DFT results

With r2SCAN meta-GGA, we obtain for SnYb (P4/mmm) a calculated band gap in the presence of spin-orbit coupling of 0.00 eV. With r2SCAN meta-GGA, we obtain for NiVTa (Imma) a colour parameter L* of 81, a CIELAB a* (+ red, − green) of 0.00, a CIE 1976 b* coordinate of 3 and a C*ab of 3. Calculations on Pd3Rh3Hf2 (Pmmm) with r2SCAN meta-GGA yield a density of states at the Fermi level with spin-orbit coupling of 0.77 per eV per atom. Calculations on ZnRh9V2 (P4/mmm) with r2SCAN meta-GGA yield a bulk modulus B of 256 GPa. Calculations on K2SrNiN6O12 (Fm-3) with r2SCAN+U yield a m(Ni) of 1.59 μB and a m(N) of 0.03 μB. With r2SCAN meta-GGA, we obtain for Cu2ZnSnS4 (I-42m) a hole effective mass in the ab plane of 0.70 mₑ and a hole effective mass along c of 0.95 mₑ. With r2SCAN+U, we obtain for CoZnCa3O6 (C2/c) a pressure coefficient of the band gap dE_g/dP of -16.2 meV/GPa, a calculated dE_g/d ln V of 2.24 eV, a calculated derivative of the smallest direct gap with respect to ln V of 2.16 eV, a relative change in magnetic moment per unit volumetric strain, (dM/M)/(dV/V) of 0.95 and a B of 138 GPa. With r2SCAN meta-GGA, we obtain for Ru2MgSb2 (I4/mmm) a ⟨q_Bader⟩(Mg) of 1.58 e, a ⟨q_Bader⟩(Ru) of -0.67 e and a ⟨q_Bader⟩(Sb) of -0.12 e. Calculations on SnPbKCl5 (C2/c) with r2SCAN+rVV10 yield an average volume per atom of 32 Å^3/atom. With r2SCAN+rVV10, we obtain for GaKTe2 (C2/c) a conduction-band density-of-states effective mass of 0.53 mₑ, an effective density of states at the conduction band edge at 300 K of 9.6e+18 cm^-3, an energy separation between the two lowest conduction bands of 0.00 eV, an effective mass of holes of 1.4 mₑ, a hole density-of-states effective mass of 2.6 mₑ and a Nv at 300 K of 1e+20 cm^-3. Calculations on SnZnAu4Sc2 (R-3m) with r2SCAN meta-GGA yield an unsigned quadrupole coupling constant (QCC) of Zn of 4.02 MHz, a highest pure quadrupole resonance frequency of zinc of 1.21 MHz, a principal component of the electric field gradient at the tin site of 2.44 ×10²¹ V/m² and an asymmetry parameter of the electric field gradient at Sn of 0.00. Calculations on Ba8NiPdAu2 (P2/m) with r2SCAN meta-GGA yield a density of states at the Fermi level with spin-orbit coupling of 0.57 per eV per atom. With HSE06 hybrid DFT, we obtain for CuFrCl2 (Cmcm) a calculated band gap of 3.6 eV. With r2SCAN meta-GGA, we obtain for SnCdK (Imm2) a Cd–Sn nearest-neighbor distance of 2.97 Å, a K–Cd nearest-neighbor distance of 3.50 Å and a K–Sn nearest-neighbor distance of 3.53 Å. Calculations on Fe4Li2O3F8 (P-1) with r2SCAN+U yield a Fe–O nearest-neighbor distance of 1.78 Å, a Li–F nearest-neighbor distance of 1.84 Å and a Fe–F nearest-neighbor distance of 1.86 Å. Calculations on Na2CaPuBr8 (P2/m) with r2SCAN+U yield an electron occupation of the 6d subshell per plutonium atom of 2.2, an electron occupation of the 5f subshell per plutonium atom of 4.9, a mean energy of the filled plutonium 5f states measured from the valence band edge of -2.32 eV, an electron occupation of the 4p subshell per bromine atom of 5.5 and a mean energy of the filled bromine 4p states measured from the valence band edge of -1.46 eV.